Calculated properties

crystal, space group, case, theory, remark, result
cubic Mg2SnSe4, "Fd-3m, no. 227", "biaxially strained by +1.6% in the (001) plane, cell otherwise fixed", MS0, -, elastic strain energy 4.616 meV/atom; average in-plane stress (tensile positive) 1.933 GPa
tetragonal TiCu2Ga5, "I4/mmm, no. 139", "biaxially strained by +1% in the (001) plane, cell otherwise fixed", PET-OMAD-S (machine-learned potential), -, elastic strain energy 2.028 meV/atom; average in-plane stress (tensile positive) 2.228 GPa
tetragonal GdScSi, "I4/mmm, no. 139", "biaxially strained by +4.5% in the (001) plane, cell otherwise fixed", MACE-MPA-0 (machine-learned potential), -, elastic strain energy 45.81 meV/atom; average in-plane stress (tensile positive) 6.378 GPa
monoclinic Ca2Ti2SnO8, "C2/m, no. 12", +3% uniaxial strain parallel to [001], PBEsol, -, elastic strain energy 6.564 meV/atom; applied uniaxial stress (σ > 0 for tension) 5.560 GPa
tetragonal Sc5Ag4Zn, "P4/mmm, no. 123", -3% uniaxial strain parallel to [110], HSE06, doubtful, elastic strain energy 4.893 meV/atom
tetragonal XeF4, "I4/m, no. 87", +3% [001]/[110] shear strain, r2SCAN+D3(BJ), -, elastic strain energy 0.236 meV/atom; shearing stress 0.163 GPa
cubic CuIr7, "Fm-3m, no. 225", ε_biax = -3% in the (001) plane, GFN1-xTB (tight binding), -, elastic strain energy 23.56 meV/atom; average in-plane stress (tensile positive) -9.360 GPa
CuMoO4-III, "P-1, no. 2", ε_biax = -1% in the (001) plane, PBEsol, doubtful, elastic strain energy 1.894 meV/atom; average in-plane stress (tensile positive) -2.177 GPa